With r2SCAN+rVV10, we obtain for monoclinic (P21/c) Hf0.25Zr0.75O2 with Y on 6.25% of the cation sites and compensating vacancies on 1.56% of the O sites (stress-free, one quasi-random Zr23Hf7Y2O63 cell) (remark: not checked against measurements) a bulk modulus K (VRH) of 189 GPa and a Hill shear modulus, GH of 89 GPa.
Calculations on a vanadium substitutional on zirconium in monoclinic ZrO2 (charge -2, spin 3/2, about C1 symmetry, nucleus: O with 2 Zr at 1.99 to 2.08 Å and 1 V at 2.17 Å, 2.17 Å from the atom with the most spin) with r2SCAN on HSE06 geometries yield a nuclear quadrupole coupling constant of ¹⁷O of -0.90 MHz and a net spin within the atom's Voronoi cell of 0.029 electrons.
With binary-encounter-Bethe (BEB) theory on G0W0 levels//ωB97X-D3(BJ), we obtain for gaseous P(OEt)3 (name: triethoxyphosphine) (remark: not checked against measurements) an electron impact energy at maximum σ_ion of 78 eV.
Calculations on polar orthorhombic (Pca21) HfO2 with Sr on 3.12% of the cation sites and W on 3.12% of the cation sites (stress-free, one quasi-random Hf30SrWO64 cell) with DFT-LDA (remark: not checked against measurements) yield an a-axis length of 5.193 Å, a unit-cell parameter b of 4.992 Å and a lattice constant c of 5.014 Å.